DFT results

| formula | symmetry | system | functional | surface energy [J/m²] |
|---|---|---|---|---|
| ZrGe7Si16S48 | C2, #5 | (10-1) facet | r²SCAN | 0.77 |